Crystal & Symmetry & System & Theory & Remark & Result \\
\hline
wurtzite GaN & - & Ga-on-N antisite defect, net spin moment: 1 μB for charge -1, 0 μB for charge -2 & HISS & - & configuration-coordinate difference ΔQ between the q = -1 and q = -2 equilibrium geometries 1.76 amu^½ Å; maximum ionic displacement between the -1 and -2 charge states 0.10 Å \\
α-quartz SiO2 & P3221 & Te on O's site, net spin 1 μB at charge +3 and 2 μB at charge +2 & HISS & it has rearranged away from the named sites; an unsure charge correction & configuration-coordinate difference ΔQ between the q = +3 and q = +2 equilibrium geometries 8.28 amu^½ Å; maximum ionic displacement between the +3 and +2 charge states 0.59 Å \\
baddeleyite-type HfO$_2$ & - & Hf-site Ru, net spin moment: 2 μB for charge 0, 1 μB for charge -1 & r²SCAN & - & configuration-coordinate difference ΔQ between the q = 0 and q = -1 equilibrium geometries 1.48 amu^½ Å; maximum ionic displacement between the 0 and -1 charge states 0.09 Å \\
β-Si3N4 & P63/m & Si on N's site, on the N site with 3 Si neighbours at a mean 1.74 Å, net spin 1 μB at charge 0 and 0 μB at charge -1, in a metastable form at charge 0 & r²SCAN & one charge is never the lowest (negative U) & configuration-coordinate difference ΔQ between the q = 0 and q = -1 equilibrium geometries 3.51 amu^½ Å; maximum ionic displacement between the 0 and -1 charge states 0.55 Å \\
4H-SiC & - & Si-site P complexed with a H interstitial, at the h site of Si, total magnetic moment 1 μ_B for q = +1 and 0 μ_B for q = 0, metastable configuration for q = +1 & HSE06 & one charge is never the lowest (negative U) & configuration-coordinate difference ΔQ between the q = +1 and q = 0 equilibrium geometries 1.32 amu^½ Å; maximum ionic displacement between the +1 and 0 charge states 0.29 Å \\
diamond cubic Si & Fd$\bar{3}$m, no. 227 & substitutional Sc dopant, net spin moment: 1 μB for charge 0, 0 μB for charge -1 & HISS & - & configuration-coordinate difference ΔQ between the q = 0 and q = -1 equilibrium geometries 3.00 amu^½ Å; maximum ionic displacement between the 0 and -1 charge states 0.36 Å \\
β-Ga2O3 & C2/m & Te on O's site, on the O site with 3 Ga neighbours at a mean 1.91 Å, net spin 0 μB at charge +4 and 1 μB at charge +3 & HISS & the same atoms are lower as another defect; one charge is never the lowest (negative U); an unsure charge correction & configuration-coordinate difference ΔQ between the q = +4 and q = +3 equilibrium geometries 6.60 amu^½ Å; maximum ionic displacement between the +4 and +3 charge states 0.86 Å \\
orthorhombic N2 O1 Si2 & Cmc2$_1$, no. 36 & H interstitial, net spin moment: 0 μB for charge +1, 1 μB for charge 0 & HSE06 & one charge is never the lowest (negative U) & configuration-coordinate difference ΔQ between the q = +1 and q = 0 equilibrium geometries 2.06 amu^½ Å; maximum ionic displacement between the +1 and 0 charge states 1.32 Å \\
interstitial O near the interface of amorphous HfO2 on amorphous SiO2 & - & 2.2 Å into the amorphous SiO2 from interface 2, bonded to 1 O + 1 Si at charge 0, bonded to 1 Hf + 1 Si at charge -2 & HSE06 & one site in one model; a metastable level; includes a wider rearrangement of the stack; the defect moves or rebonds away from this site; not converged with the cell's size; this method missed its lab check; includes rebonding & configuration-coordinate difference ΔQ between the 0 and -1 charge states 26.3 amu^½ Å \\
alpha-Al$_2$O$_3$ & - & O vacancy defect, net spin moment: 1 μB for charge +1, 0 μB for charge 0 & r²SCAN & - & configuration-coordinate difference ΔQ between the q = +1 and q = 0 equilibrium geometries 1.87 amu^½ Å; maximum ionic displacement between the +1 and 0 charge states 0.21 Å \\
diamond-cubic Ge & Fd-3m & vacancy of Ge next to interstitial H, net spin 1 μB at charge -2 and 0 μB at charge -3 & DD-r2SCAN & less sure for a partly filled level & configuration-coordinate difference ΔQ between the q = -2 and q = -3 equilibrium geometries 1.47 amu^½ Å; maximum ionic displacement between the -2 and -3 charge states 0.06 Å \\
2H-AlN & - & Al-site Ni, net spin moment: 2 μB for charge +1, 3 μB for charge 0 & HSE06 & - & configuration-coordinate difference ΔQ between the q = +1 and q = 0 equilibrium geometries 0.90 amu^½ Å; maximum ionic displacement between the +1 and 0 charge states 0.07 Å \\
interstitial H near the interface of amorphous Al2O3 on amorphous InGaZn4O7 & - & 1.2 Å into the amorphous InGaZn4O7 from interface 1, bonded to 1 O at charge +1, bonded to 1 In at charge -1 & HSE06 & one site in one model; one charge is only metastable; its depth differs with its charge; this method missed its lab check; includes rebonding & configuration-coordinate difference ΔQ between the +1 and 0 charge states 5.7 amu^½ Å \\
InGaZnO4 & P2/m & Co on Ga's site, with its cations ordered, net spin 4 μB at charge 0 and 3 μB at charge -1 & HSE06 & - & configuration-coordinate difference ΔQ between the q = 0 and q = -1 equilibrium geometries 2.32 amu^½ Å; maximum ionic displacement between the 0 and -1 charge states 0.16 Å \\
C & Fd-3m & Hf on C's site, net spin 1 μB at charge +1 and 0 μB at charge 0 & DD-r2SCAN & - & configuration-coordinate difference ΔQ between the q = +1 and q = 0 equilibrium geometries 1.28 amu^½ Å; maximum ionic displacement between the +1 and 0 charge states 0.12 Å \\